formula	system	method	remark	shortest adsorbate-to-substrate C–Ru bond distance [Å]	intramolecular C–H bond length of the adsorbed species [Å]	intramolecular C–O bond length of the adsorbed species [Å]	intramolecular O–H bond length of the adsorbed species [Å]
CHOH* on O-precovered Ru(10-15), 8.9 O nm⁻²	1.35 nm² cell	rev-vdW-DF2	the search may have missed a lower arrangement of the layer	1.96	1.10	1.28	1.03